First-principles data

DFT-PBEsol run on GaCrMoC [P-3m1] (remark: without LO-TO splitting) finished: maximum zone-center phonon frequency (no LO-TO splitting) = 696 cm⁻¹
DFT-PBEsol run on CaCd3Se2Te2 [P3m1] finished: enthalpy of formation = -0.66 eV per atom
r2SCAN+D3(BJ) run on α-As2Te3 (remark: doubtful) finished: hole eff. mass (directional harmonic avg.) = 0.155 mₑ; vs measured: hole mass = 0.5 m_e
DFT-PBEsol run on Mo6Ti7 [R-3m] finished: atomic volume = 16.3 A^3/atom
DFT-PBEsol run on IrCu2Al4 [Cmmm], at 3 GPa finished: electronic density of states near the Fermi level (within about 0.2 eV) = 0.241 states/eV per atom
r2SCAN+D3(BJ) run on RuCuI6 [C2/m] finished: density = 6.000 g/cm³, mean nearest-neighbor separation = 2.614 Å, lattice parameter along the a axis = 7.077 Å, unit cell dimension b = 11.28 Å, unit cell dimension c = 7.049 Å, conventional unit cell angle β = 114.3 °
DFT-HSE06 run on ZrTi2Se5Te [P3m1] finished: electronic density of states near the Fermi level (within about 0.2 eV) = 0.142 states/eV per atom
r2SCAN+rVV10 run on CdClI [P21/m] finished: atomic volume = 31.5 A^3/atom
DFT (LDA) run on Sn2Hg3Se5 [I4/mmm] finished: electronic density of states near the Fermi level (within about 0.2 eV) = 0.266 states/eV per atom
WC run on CSi7 [P-4m2] finished: electronic density of states near the Fermi level (within about 0.2 eV) = 0.053 states/eV per atom
DFT-PBEsol run on InNi5P [P4/mmm] finished: B0 = 194 GPa
DFT-HSE06 run on Sc4Sb2SiP [P-3m1] finished: theoretical band gap = 0.00 eV
MACE-MPA-0 (machine-learned potential) run on In6NSb2PAs2 [Cm], biaxially strained by +2.4% in the (001) plane, cell otherwise fixed finished: strain energy = 11.41 meV per atom, mean in-plane stress σ∥ (positive = tensile) = 2.557 GPa
DFT-PBEsol run on RhNb2Ta3 [P4/mmm], +1.5% biaxial strain parallel to (001) finished: electronic density of states near the Fermi level (within about 0.2 eV) = 0.810 states/eV per atom, strain energy = 7.060 meV per atom, mean in-plane stress σ∥ (positive = tensile) = 4.734 GPa
DFT-HSE06 run on AlNaS2 [R3m], at the lattice parameters of AgAlS2 finished: mean nearest-neighbor separation = 2.435 Å, average distance from the Na site to its 4 nearest neighbors = 2.646 Å
r2SCAN+D3(BJ) run on OsCl2F6 [R-3] finished: DOS spin polarization near EF = 99.94 %, maximum site-projected spin moment = 1.804 μB
DFT-r2SCAN run on CaAu4Ag2 [I4/mmm] finished: lattice parameter along the a axis = 7.145 Å, unit cell dimension c = 5.380 Å, density = 12.62 g/cm³, mean nearest-neighbor separation = 2.816 Å
SevenNet-l3i5 (machine-learned potential) run on ordered Cs0.5Li0.5O [C2/c] (remark: doubtful: it relaxed to a cell whose proportions differ from the given one's by over 8%) finished: B0 = 19 GPa
DFT-PBEsol run on ZnMgC [P4222] finished: electron effective mass m* = 0.10 mₑ
DFT (LDA) run on Li4HF3 [Pm-3m] (remark: doubtful: it includes the strain energy of another functional's geometry) finished: enthalpy of formation = -2.52 eV per atom
DFT-r2SCAN run on Ge7C [Pm] finished: enthalpy of formation = 0.30 eV per atom
PET-OMat-S+D3(BJ) (machine-learned potential) run on ordered Hf0.5Zr0.5Se5 [Amm2] finished: atomic volume = 25.2 A^3/atom
MACE-MPA-0 (machine-learned potential) run on PbNi6Cr [P4/mmm] finished: enthalpy of formation = 0.08 eV per atom
rev-vdW-DF2 run on Hf2TaS4Se2 [P3m1] finished: lattice parameter along the a axis = 3.489 Å, unit cell dimension c = 19.24 Å, density = 6.747 g/cm³, mean nearest-neighbor separation = 2.576 Å